Calculated properties

Y6Rh2Te3S (space group #12); r2SCAN+rVV10; electric field gradient (EFG) V_zz at rhodium nuclei: -2.48 ×10²¹ V/m²; EFG asymmetry parameter η at the Rh site: 0.54; electric field gradient (EFG) V_zz at sulfur nuclei: 0.63 ×10²¹ V/m²; EFG asymmetry parameter η at the S site: 0.03; absolute value of the nuclear quadrupole coupling constant of sulfur: 1.05 MHz; position of the highest-frequency peak in the sulfur NQR spectrum: 0.525 MHz